{"formula": "ordered In0.25Ga0.25Al0.5Sb0.5As0.5", "sg": "Cm, No. 8", "case": "+3.6% strain along the [010] axis, no transverse cell relaxation", "xc": "DFT (r2SCAN)", "remark": "without LO-TO splitting", "maximum zone-center phonon frequency (no LO-TO splitting) [cm^-1]": 328}
{"formula": "C2F6S", "sg": "P21/m", "case": "at 3 GPa", "xc": "HSE06+D3(BJ)", "remark": "without LO-TO splitting", "maximum zone-center phonon frequency (no LO-TO splitting) [cm^-1]": 1895}
{"formula": "Ba-Zn compound Ba2Zn3", "sg": "P-3m1, No. 164", "xc": "DFT (PBEsol)", "remark": "without LO-TO splitting", "maximum zone-center phonon frequency (no LO-TO splitting) [cm^-1]": 194}
{"formula": "hydrogen", "sg": "P63/mmc, No. 194", "xc": "r2SCAN+D3(BJ)", "remark": "without LO-TO splitting", "maximum zone-center phonon frequency (no LO-TO splitting) [cm^-1]": 4429}
{"formula": "Ga2BaSiN4", "sg": "I-42m, No. 121", "xc": "PET-MAD-S 1.6 (machine-learned potential)", "remark": "without LO-TO splitting", "maximum zone-center phonon frequency (no LO-TO splitting) [cm^-1]": 806}
{"formula": "SrAg5", "sg": "F-43m", "case": "at 0.5 GPa", "xc": "hybrid DFT (HSE06)", "remark": "without LO-TO splitting", "maximum zone-center phonon frequency (no LO-TO splitting) [cm^-1]": 205}
{"formula": "Mn-Cu-Zn compound MnCuZn6", "sg": "P4/mmm, No. 123", "case": "+2% equibiaxial strain in (001), other strain components zero", "xc": "DFT (PBEsol)", "remark": "doubtful: it relaxed to a cell whose proportions differ from the given one's by over 8%; without LO-TO splitting", "maximum zone-center phonon frequency (no LO-TO splitting) [cm^-1]": 210}
{"formula": "indium tin sulfide In2SnS", "sg": "I-42d, No. 122", "xc": "DFT-LDA", "remark": "without LO-TO splitting", "maximum zone-center phonon frequency (no LO-TO splitting) [cm^-1]": 237}
{"formula": "Ga7P6Sb", "sg": "R3m, No. 160", "xc": "DFT (PBEsol)", "remark": "without LO-TO splitting", "maximum zone-center phonon frequency (no LO-TO splitting) [cm^-1]": 372}
{"formula": "PtSn3S6Se2", "sg": "P3m1, No. 156", "case": "uniaxial strain ∥ [11-20]: +2.4%", "xc": "PET-OMat-S+D3(BJ) (machine-learned potential)", "remark": "without LO-TO splitting", "maximum zone-center phonon frequency (no LO-TO splitting) [cm^-1]": 342}
{"formula": "calcium orthostannate", "sg": "Pbam, No. 55", "case": "(001)-plane biaxial strain: -1.5%", "xc": "hybrid DFT (HSE06)", "remark": "without LO-TO splitting", "maximum zone-center phonon frequency (no LO-TO splitting) [cm^-1]": 649}
{"formula": "Mg2CdZn3O6", "sg": "P3m1", "case": "+0.8% biaxial strain in the (10-10) plane", "xc": "DFT (r2SCAN)", "remark": "without LO-TO splitting", "maximum zone-center phonon frequency (no LO-TO splitting) [cm^-1]": 627}